| Formula | Case | Functional | Remark | Result |
|---|---|---|---|---|
| hydroxylated α-cristobalite SiO₂(101) surface with a single-silanol density of 4.9 OH/nm² | etch step (*CH2)2(*O)SiF + H(g) → (*CH2)(*O)SiHF + *CH2• (H• breaking the Si-C back bond, from the Si side; CH2 in place of two of the site's O neighbours), periodic surface cell, 1.63 nm² in area | HSE06-D3(BJ)//r²SCAN+rVV10 | not checked against measurements | adsorption energy before reaction (negative if bound) -0.02 eV; reaction energy with the separated reactants as the zero of energy 0.27 eV |
| Si(111) with every top Si atom bearing a single H | etch step (*Si)GeH3 + HCl(g) → *SiH + GeH3Cl(g) (HCl breaking the last Ge-Si back bond), periodic surface cell, 1.15 nm² in area | rev-vdW-DF2//r²SCAN+rVV10 | not checked against measurements | adsorption energy before reaction (negative if bound) -0.14 eV; E_rxn, isolated reactants to isolated products -0.17 eV; reaction energy from the separated reactants to the adsorbed products, before desorption -0.32 eV; desorption energy of the product molecule 0.16 eV |